{"compound": "amorphous InGaZnO4 with 6.9 OH per nm²", "system": "surface Ga atom (bonded to 4 O, and to O of the adsorbate; 2.4 Å below the adsorbate-free surface's top heavy atom) beside intact adsorbed acetic acid, coverage 0.86 per nm²", "method": "r²SCAN ΔSCF on r²SCAN+rVV10 geometries", "remark": "its lab check passed, but had no case like this; one small patch, and a learned potential made the glass; the surface is metastable, as it has a lower form", "core-level Ga 2p3/2 binding-energy shift (relative to the substrate's own line) [eV]": 0.61, "initial-state part of the Ga 2p3/2 shift (relative to the substrate's own line) [eV]": 0.37, "final-state (screening) part of the Ga 2p3/2 shift (relative to the substrate's own line) [eV]": 0.24}